rhombohedral SrCa$_{7}$N$_{4}$H$_{4}$ [R3m] was studied in HSE06, where its calculated energy gap equals 2.49 eV.
The (010) surface of SrCO3 [P21/m] (10.1 Å film) was studied in HSE06, where its calculated energy gap equals 5.66 eV.